r²SCAN on HSE06 geometries gives the Mn–vacancy complex (Mn(Ga)–V(Ga)) in wurtzite GaN (charge +2, spin 5/2, about Cs symmetry, nucleus: Ga with 4 N at 1.93 to 1.94 Å, 4.53 Å from the atom with the most spin, mean of 2 alike) (remark: a state with opposed spins is lower; the ground state is unsure) a ⁶⁹Ga quadrupole coupling constant of 9.42 MHz and a spin-up minus spin-down electron count in the atom's Voronoi cell of -0.006 electrons.
r²SCAN on HSE06 geometries predicts that the Fe–Zn complex (Fe(Ga)–Zn(Ga)) in beta-Ga2O3 [C2/m] (charge +1, spin 3/2, on the Ga site with 4 O at a mean 1.84 Å and the Ga site with 6 O at a mean 2.00 Å, about C1 symmetry, nucleus: Ga with 6 O at 1.91 to 2.16 Å, 3.09 Å from the atom with the most spin) (remark: the ground state is unsure; the sign means little, as η is near 1) has a ⁶⁹Ga quadrupole coupling constant of 19.9 MHz.